When V_O defect in the interface region of a-HfO₂ on a-Al₂O₃ (a-HfO₂ side, 1.9 Å from interface 1, site with 3 Hf nearest neighbors) is calculated with HSE06 (remark: one site in one model; this method missed its lab check), the isotropic Hf-177 hyperfine coupling of the atom with the most spin (charge state +1) is 185.9 MHz.
When Hf on Si's site near the interface of monoclinic HfO2(001) on amorphous SiO2 (1.6 Å into the amorphous SiO2 from interface 2, at a site bonded to 4 O) is calculated with HSE06 (remark: one site in one model; this method missed its lab check), the isotropic Hf-177 hyperfine coupling of the atom with the most spin (charge state -1) is 476.4 MHz.
We ran HSE06 on V_O defect in the interface region of a-La₂O₃ on a-HfO₂ (at a depth of 0.5 Å in amorphous La₂O₃ from interface 1, with 1 Hf and 3 La nearest neighbors) (remark: one site in one model; this method missed its lab check) and found that its isotropic Hf-177 hyperfine coupling of the atom with the most spin (charge state -1) is 52.2 MHz.